First-principles data

r²SCAN+rVV10 run on La2ZrSe5 [Pnma], (110) surface finished: surface formation energy = 0.8 J m-2
r²SCAN run on MgPd₂Sn (110) [Fm3̄m] finished: surface formation energy = 1.0 J m-2